First-principles data

Crystal	Case	Method	d(Cl–Si) for the bond to the surface before the kick [Å]	pre-kick Bader charge of the kicked Cl [e]
HCl-modified H-Si(111) (originally one H on each top Si, 2.6 HCl/nm² added)	recoil ejection of Cl from the surface, kick along the outward normal to the Cl atom, which has 1 Cl-Si bond to the surface and is outermost, 1.15 nm² cell at 0 K	DFT (r2SCAN)	2.05	-0.73